Calculated properties

Q: What does DFT-LDA give for As2In4PSb (space group I-42m)?
A: The calculated VBM–CBM gap is 0.00 eV.

Task: estimate the HSE result for Au2ZnSnSTe3 (space group Cm) (remark: doubtful).
Answer: calculated VBM–CBM gap 0.36 eV

Task: estimate the B3LYP result for Cu2O (space group Pn-3m) (-3% uniaxial strain along [110]).
Answer: calculated VBM–CBM gap 2.45 eV
When unstrained Cu2O (Pn-3m) is measured, the band gap is 2.16 eV.

Task: estimate the WC result for Li3YAs2 (lithium yttrium arsenide) (space group C2/m) (remark: doubtful: the gap is so narrow that the bands may be crossed or inverted).
Answer: calculated VBM–CBM gap 0.07 eV

Task: estimate the HSE result for Bi2Te2O7 (space group C2/m).
Answer: calculated VBM–CBM gap 3.65 eV

Q: What does r2SCAN+rVV10 give for Mg2S3Te2Zn3 (space group R3m)?
A: The calculated VBM–CBM gap is 1.11 eV.

Task: estimate the r²SCAN result for CsRbAuF6 (cesium rubidium gold fluoride) (space group Cm) (+1% isotropic strain within the (010) plane).
Answer: calculated VBM–CBM gap 0.00 eV

Task: estimate the HSE result for monoclinic digallium triselenide (+4.5% isotropic strain within the (010) plane).
Answer: calculated VBM–CBM gap 1.87 eV
In experiments on unstrained Ga2Se3 (β, Cc), the band gap is 2.04 eV (77 K, indirect, electroabsorption).

Task: estimate the BEEF-vdW result for Ta2O5 (space group Pmmn) (at 5 GPa).
Answer: calculated VBM–CBM gap 2.49 eV
In experiments on Ta2O5 (phase not stated) at ambient pressure, the band gap is 4.0 eV.

Q: What does HSEsol give for Heusler GaHfNi2?
A: The calculated VBM–CBM gap is 0.00 eV.

Q: What does HSE give for Cu2STe (space group I-42d)?
A: The calculated VBM–CBM gap is 0.00 eV.

Task: estimate the GGA-PBEsol result for LiHSe (space group Ama2).
Answer: calculated VBM–CBM gap 2.50 eV

Task: estimate the DD-RSH-CAM result for BaCF (space group C2/m) ((001)-plane biaxial strain: +2.4%, cell clamped out of plane).
Answer: calculated VBM–CBM gap 6.70 eV

Task: estimate the LAK result for yttrium scandate (YScO3) (space group R3c).
Answer: calculated VBM–CBM gap 5.16 eV
In the lab, YScO3 (amorphous) shows a band gap of 6.0 eV (film).

Task: estimate the N12-SX result for CaAu3SnGe (calcium gold tin germanide) (space group P-6m2).
Answer: calculated VBM–CBM gap 0.00 eV

Task: estimate the GGA-PBEsol result for AlHS2 (space group R3m).
Answer: calculated VBM–CBM gap 2.72 eV

Task: estimate the HISS result for Y5Te (space group P4/mmm).
Answer: calculated VBM–CBM gap 0.00 eV

Q: What does GW (G0W0@r2SCAN) give for CdK2STe2Zn (space group Cm)?
A: The calculated VBM–CBM gap is 2.95 eV.

Task: estimate the M08-HX result for Rb2LiScF6 (rubidium lithium scandium fluoride) (space group Fm-3m).
Answer: calculated VBM–CBM gap 12.61 eV

Q: What does HSE give for Cu4AlGaS6 (copper aluminum gallium sulfide) (space group Cm) (+2.4% isotropic strain within the (001) plane)?
A: The calculated VBM–CBM gap is 0.00 eV.

Q: What does HSEsol give for Cu3Ag (space group I4/mmm)?
A: The calculated VBM–CBM gap is 0.00 eV.

Task: estimate the HSE result for YSc2AlN4 (space group Cmmm).
Answer: calculated VBM–CBM gap 1.21 eV

Q: What does HSE give for YPt2Al3 (space group P6/mmm)?
A: The calculated VBM–CBM gap is 0.00 eV.

Task: estimate the DFT-LDA result for Na2CdCl4 (sodium cadmium chloride) (space group Cmmm).
Answer: calculated VBM–CBM gap 3.62 eV